Computed values

compound & theory & result \\
\hline
InP/In$_{0.5625}$Al$_{0.4375}$As$_{0.625}$P$_{0.375}$ interface, coherently strained to (001)-oriented InP & HSE06 + spin-orbit coupling & conduction band offset ΔE$_{c}$ (positive if lower in InP) 0.296 eV; valence band offset ΔE$_{v}$ (positive if lower in In$_{0.5625}$Al$_{0.4375}$As$_{0.625}$P$_{0.375}$) -0.109 eV; calculated bandgap of InP 1.384 eV; calculated bandgap of In$_{0.5625}$Al$_{0.4375}$As$_{0.625}$P$_{0.375}$ 1.572 eV \\
Pd$_{2}$As/4H-SiC(0001) contact & r2SCAN & interfacial energy σ 1.02 J m-2 \\